compound & method & valence band discontinuity ΔE$_{v}$ (positive if higher in the film) [eV] & conduction band discontinuity ΔE$_{c}$ (positive if higher in the film) [eV] \\
\hline
P212121 Rb2S5(001) on P63/mmc InSe(0001) & r2SCAN+rVV10 with HSE06 band edges & 0.209 & 1.84 \\
cubic CaSe (100)/cubic BP (110) & r2SCAN+rVV10 with HSE06 band edges & 0.662 & 1.56 \\
β-TeO$_{3}$ (0001)/monoclinic As$_{2}$Te$_{3}$ (100) & r2SCAN+rVV10 with HSE06 band edges & -3.22 & -0.741 \\
tetragonal BaSrTi$_{2}$O$_{6}$ (110) [perovskite (100)]/cubic Ge (100) & r2SCAN+rVV10 with HSE06 band edges & -3.11 & -0.477 \\